{"formula": "rhombohedral Hf3Zr2CN4", "sg": "#160", "xc": "MS0", "density of electronic states g(E) within roughly 0.4 eV on either side of the Fermi level [states/eV per atom]": 0.275}
{"formula": "tetragonal Ba2Cu3Se2O2", "sg": "#139", "xc": "DFT-PBEsol", "heat of formation [eV/atom]": -1.32}
{"formula": "Na6Np2O7N", "sg": "P1", "case": "far pair", "xc": "DFT-PBEsol", "calculated maximum gap around the Fermi energy [eV]": 0.857, "calculated electronic gap between occupied and empty levels [eV]": 0.000}
{"formula": "orthorhombic MgHg2Zn2Te5", "sg": "#44", "case": "(100) surface plane, 8.9 Å thick film", "xc": "DFT-PBEsol", "calculated lowest direct band-gap energy E_dir [eV]": 1.001}
{"formula": "orthorhombic PtGeS", "sg": "#29", "case": "(100) surface plane, 8.8 Å thick film", "xc": "DFT-HSE06", "calculated lowest direct band-gap energy E_dir [eV]": 0.637}
{"formula": "orthorhombic Ga3Al2As3Sb2", "sg": "#44", "case": "neutral As vacancy (V(As)) (next to 4 Al), 30-site supercell, all Δμ = 0 relative to the elemental phases", "xc": "DFT-HSE06", "remark": "doubtful: it includes the strain energy of another functional's geometry", "E_form [eV]": 4.37}
{"formula": "monoclinic CdPbSn2Be2Se6", "sg": "#6", "xc": "DFT-PBEsol", "ΔH_mix relative to PbSnBeSe3 (P21/m) and CdSnBeSe3 (P21/m) [meV/atom]": 7.224}
{"formula": "monoclinic Ru2Rh2Co5Pt", "sg": "#12", "xc": "DFT-PBEsol", "density of electronic states g(E) within roughly 0.4 eV on either side of the Fermi level [states/eV per atom]": 1.409, "spin polarization ratio near the Fermi energy [%]": -17.44, "largest atomic spin magnetic moment [Bohr magnetons]": 1.737}
{"formula": "tetragonal BaGa3Al", "sg": "#107", "case": "(100) surface plane, 6.8 Å thick film", "xc": "r2SCAN+SOC", "E_vac − EF [eV]": 3.63}
{"formula": "tetragonal Pr2Pt2In", "sg": "#127", "xc": "DFT-HSE06", "density of electronic states g(E) within roughly 0.2 eV on either side of the Fermi level [states/eV per atom]": 0.411, "spin polarization ratio near the Fermi energy [%]": 8.39, "largest atomic spin magnetic moment [Bohr magnetons]": 1.996}
{"formula": "tetragonal ordered Ta0.2Nb0.8Mn", "sg": "#123", "case": "(101) surface plane, 11.9 Å thick film", "xc": "vdW-DF3-opt1", "remark": "doubtful: it includes the strain energy of another functional's geometry", "surface energy σ [J/m^2]": 3.46}
{"formula": "triclinic Hg6AsP3Cl4", "sg": "#1", "xc": "HSE06+D3", "calculated electronic band gap [eV]": 1.68}
{"formula": "MgHg6Te7", "sg": "Cm", "case": "neutral Hg interstitial, 42-atom cell", "xc": "DFT-HSE06", "calculated maximum gap around the Fermi energy [eV]": 0.222, "calculated electronic gap between occupied and empty levels [eV]": 0.222}
{"formula": "orthorhombic LaTaO4", "case": "Te on the Ta site (Te(Ta)), site fraction 1/4", "xc": "r2SCAN+D3(BJ)", "calculated maximum gap around the Fermi energy [eV]": 1.609, "calculated electronic gap between occupied and empty levels [eV]": 0.439}
{"formula": "W2MoSe3STe2", "sg": "Cm", "xc": "r2SCAN+D3(BJ)", "conduction-band effective mass [m0]": 0.62}
{"formula": "tetragonal YPt2Ge2", "sg": "#129", "case": "neutral C interstitial defect (C(i)), supercell size: 30 atoms", "xc": "DFT-r2SCAN", "density of electronic states g(E) within roughly 0.4 eV on either side of the Fermi level [states/eV per atom]": 0.407}